Calculated properties

At the TM level, SrPd2GaAl in No. 119 shows an electronic DOS in a window of about ±0.2 eV centered on the Fermi energy of 0.501 states/eV per atom.